{"compound": "IrPTe", "space_group": "P2₁3, cubic", "method": "PET-MAD-S 1.6 (machine-learned potential)", "remark": "without LO-TO splitting", "top optical phonon [cm-1]": 364}